DFT results

rev-vdW-DF2 run on Cl elimination from adsorbed SiCl2 to adsorbed SiCl on Si-terminated Mo3Si(110) already carrying 4.4 Cl/nm², surface cell area 1.35 nm² finished: breaking Si-Cl bond distance at the TS = 3.26 Å, absolute value of the transition-state imaginary frequency, frozen slab = 72 cm⁻¹, Bader charge on the adsorbate in the transition state (net) = -0.56 e, zero-point vibrational energy correction to the forward reaction barrier = -0.02 eV
rev-vdW-DF2 run on cleavage of SiCl4* into SiCl3* + Cl* on a NbSi2(10-12) slab terminated by Si and pre-covered by 3.3 N(CH3)2 per nm², surface cell area 1.53 nm² (remark: the search may have missed a lower arrangement of the layer) finished: breaking Si-Cl bond distance at the TS = 2.14 Å, absolute value of the transition-state imaginary frequency, frozen slab = 92 cm⁻¹, Bader charge on the adsorbate in the transition state (net) = -0.43 e, zero-point vibrational energy correction to the forward reaction barrier = -0.02 eV